{"compound": "GeSiO4", "space_group": "Cmmm", "method": "DFT (PBEsol)", "longest Ge bond length in the first coordination shell [Å]": 1.923}
{"compound": "ordered Sn0.5Ge0.5Se", "space_group": "No. 31", "system": "+0.8% biaxial strain in the (010) plane", "method": "rev-vdW-DF2", "longest Ge bond length in the first coordination shell [Å]": 2.645, "lattice strain Δd/d0 of the (010) planes [%]": -0.388}
{"compound": "ordered Ge0.3125Si0.6875", "space_group": "No. 6", "system": "+1% biaxial strain in the (010) plane", "method": "r2SCAN meta-GGA", "longest Ge bond length in the first coordination shell [Å]": 2.471, "lattice strain Δd/d0 of the (010) planes [%]": -0.395}
{"compound": "Ir3PdGeSi", "space_group": "No. 51", "system": "at 12 GPa", "method": "DFT (PBE)", "longest Ge bond length in the first coordination shell [Å]": 2.760, "volumetric strain [%]": -4.703}